crystal & case & method & remark & result \\
\hline
tin on the zinc site near the interface of a-Al$_{2}$O$_{3}$ on a-InGaZn$_{4}$O$_{7}$ & 1.4 Å deep in the a-InGaZn$_{4}$O$_{7}$ layer measured from interface 2, bonded to 4 O & HSE06 & one site in one model; the glass itself may hold the carrier; includes a wider rearrangement of the stack; not converged with the cell's size; this method missed its lab check & transition level above valence band of amorphous InGaZn4O7 (+2/0) 2.22 eV; transition level below conduction band of amorphous InGaZn4O7 (+2/0) 0.25 eV; transition level above valence band of amorphous Al2O3 (+2/0) 2.37 eV; transition level below conduction band of amorphous Al2O3 (+2/0) 3.07 eV \\
regular O atom (as a self-trapping site) near the interface of amorphous HfO2 on amorphous InGaZn4O7 & 3.7 Å deep in the a-HfO$_{2}$ layer measured from interface 1, bonded to 2 Hf & HSE06 & one site in one model; a metastable level; this method missed its lab check & transition level above valence band of amorphous InGaZn4O7 (+2/+1) 1.17 eV; transition level below conduction band of amorphous InGaZn4O7 (+2/+1) 1.30 eV; transition level above valence band of amorphous HfO2 (+2/+1) 0.98 eV; transition level below conduction band of amorphous HfO2 (+2/+1) 4.57 eV; transition level above valence band of amorphous InGaZn4O7 (+1/0) 1.10 eV; transition level below conduction band of amorphous InGaZn4O7 (+1/0) 1.37 eV \\